Simulation summary

Al₄As₅In₂Sb (No. 156), tin-for-aluminum substitution (site 2 of 4), on 1 of 16 sublattice sites by vdW-DF-cx (remark: doubtful: the moment doesn't fit the electron count, so bands are partly filled on this k-mesh) -> calculated HOMO-LUMO gap 0.000 eV
AgMgY₂ (No. 123) by HSE (remark: doubtful: it includes the strain energy of another functional's geometry) -> ΔEf -0.23 eV/atom
titanite-type CaGe₂O₅ (No. 15), bismuth-for-germanium substitution (4-fold site), on 1 of 8 sublattice sites by r²SCAN -> cell spin magnetic moment 1 μB, maximum atom-resolved spin moment 0.208 μB
powellite (CaMoO₄), lutetium-for-calcium substitution, Lu doping level: 25% by LC-ωPBE -> calculated HOMO-LUMO gap 6.918 eV, cell spin magnetic moment 1 μB, maximum atom-resolved spin moment 0.534 μB